Computed values

Crystal  Space group  Case  Theory  Remark  Result
amorphous In-Ga-O with In:Ga = 1:2  -  Ga atom (bonded to 4 O at 1.80 to 1.90 Å) (the 2nd highest in coupling of 5 such), no defects, quench #6  LAK on r2SCAN geometries  such values missed their lab check; a learned potential made the glass  quadrupole coupling C_Q of ⁷¹Ga 19.9 MHz
N2H4 adsorbed on Rh(111) precovered with 3.0 PF3 per nm²  -  1.01 nm² cell  r2SCAN+rVV10//rev-vdW-DF2  the same calculation in rev-vdW-DF2 missed its lab check on clean surfaces; the slab's lower magnetic state isn't used  adsorption energy (negative if bound) -2.00 eV; change in adsorption energy from the clean surface (positive if weaker) -0.24 eV
a Ge dangling bond (backed by three O) near the interface of nitrided GeO2 on Ge(001)  -  5.1 Å into the amorphous GeO2 from interface 1, total charge 0, reaction: Ge• + H2O → Ge-OH + H  r2SCAN + harmonic transition-state theory  one path at one site in one model; the released atom ends up bonded, not free; only H's modes are counted; no tunnelling; not checked against measurements  kinetic isotope effect on the forward rate, hydrogen over deuterium (at 125 °C) 5.9; kinetic isotope effect on the forward rate, hydrogen over deuterium (at 400 °C) 2.9; kinetic isotope effect on the reverse rate, hydrogen over deuterium (at 125 °C) 2.1; kinetic isotope effect on the reverse rate, hydrogen over deuterium (at 400 °C) 1.7
bilayer of H-MoSTe (S-Mo-Te from the bottom) on H-MoSTe (Te-Mo-S from the bottom) in AbA AcA stacking  -  stacking listed bottom to top, anions in uppercase  optB86b-vdW  not checked against measurements; sensitive to the choice of valence shells  energy relative to AbA BaB stacking 71.95 meV per unit cell; interlayer spacing between the facing atomic planes 3.560 Å
bond-breaking step CH3OH* → CH2OH* + H* on oxygen-precovered iridium (111), 9.7 O nm⁻²  -  slab area 1.03 × 10⁻¹⁴ cm² per cell  r2SCAN+rVV10//rev-vdW-DF2  not checked against measurements; the layer rearranges into a higher form than its reference, and a lower one may exist; the search may have missed a lower arrangement of the layer  reaction energy (each species adsorbed separately) 0.62 eV
gaseous FeF3  -  name: iron trifluoride  binary-encounter-Bethe (BEB) theory on G0W0 levels//ωB97X-D3(BJ)  not checked against measurements  total electron-impact ionization cross section at 15 eV 0.0423 Å²; total electron-impact ionization cross section at 20 eV 1.07 Å²; total electron-impact ionization cross section at 30 eV 3.07 Å²; total electron-impact ionization cross section at 50 eV 5.25 Å²; total electron-impact ionization cross section at 70 eV 6.21 Å²; total electron-impact ionization cross section at 100 eV 6.73 Å²
electron-impact dissociative ionization of gaseous PCl2(hmds) to neutral PCl2 and a rearranged hmds⁺ cation, with 2 electrons leaving  -  hmds: bis(trimethylsilyl)amido  ωB97M-V//ωB97X-D3(BJ)  not checked against measurements  thermochemical threshold energy at 0 K 9.28 eV
tetragonal Al3Ru2  I4/mmm  substitutional platinum on the aluminum site (Pt_Al), energetically preferred site among the inequivalent ones  optB86b-vdW on r2SCAN geometries  not checked against measurements  solution energy (against bulk Pt and bulk Al) 1.36 eV